DFT results

r²SCAN predicts that KTaN2 in I-42d has a mn* parallel to the (001) plane of 0.67 m0 and an electron effective mass me* along the c direction of 2.1 m0.

r²SCAN gives LiMoS2 in P-1 an effective electron mass at 4° to the [1−1−1] direction of 0.61 m0, an effective electron mass at 16° to the [11−1] direction of 1.6 m0 and an effective electron mass at 18° to the [1−11] direction of 4.5 m0.

r²SCAN predicts that TlAu(IO3)4 in C2 has an effective mass mn* for electrons 4° away from the a axis of 2.5 m0, an electron effective mass at 4° from c* of 16 m0 and an electron effective mass me* along the b direction of 17 m0.

r2SCAN+rVV10 gives Tl2CdBr2F2 in I4/mmm a mn* parallel to the (001) plane of 0.75 m0 and an electron effective mass me* along the c direction of 0.21 m0.

r²SCAN predicts that KLiMnS2 in I-4m2 has a mn* parallel to the (001) plane of 1.7 m0 and an electron effective mass me* along the c direction of 22 m0.

r²SCAN gives MgMnZrS4 in Imma an electron effective mass me* along the b direction of 0.39 m0, a me*[100] of 0.53 m0 and an electron effective mass me* along the c direction of 2.5 m0.

r2SCAN+U gives KTlUCl6 in P-31c a mn* parallel to the (001) plane of 47 m0 and an electron effective mass me* along the c direction of 25 m0.

r2SCAN+rVV10 gives YGaF6 in C2/m an effective electron mass at 18° to the [101] direction of 0.58 m0, an electron effective mass me* along the b direction of 0.63 m0 and an effective electron mass at 14° to the [10−1] direction of 0.64 m0.